First-principles data

According to HSE06 (relaxed in HSE06), nitrogen incorporated in place of oxygen in an amorphous In-Ga-O network (In-to-Ga ratio of 1 to 5) (at an O site originally bonded to Ga at 1.86 Å, Ga at 1.89 Å, In at 2.08 Å) (remark: a learned potential made the glass; not checked against measurements, and a related check on crystals missed; one site in one model; includes a lasting rearrangement of the glass) has an effective two-electron correlation energy (U_eff) of 1.11 eV.